dimerized Si(100) (2×1) with a monolayer of Cl, one on each dimer atom, Al atom (bonded to 3 Cl, and to Cl of the surface) of intact adsorbed AlCl3, coverage 0.85 per nm²
functional: r2SCAN on r2SCAN+rVV10 geometries
Al Bader charge (ground state): 2.37 e
final-state Bader charge of Al, including the core-hole charge: 2.49 e
Bader electrons gained by the adsorbate upon core-hole creation (overestimates the charge transfer): 0.20

Rh [Fm-3m, No. 225], sulfur diffusing interstitially, at the highest saddle for diffusion in three dimensions, S next to 4 Rh
functional: r2SCAN meta-GGA
remark: rough, from a coarse k-mesh
V_rel: 21.5 Å^3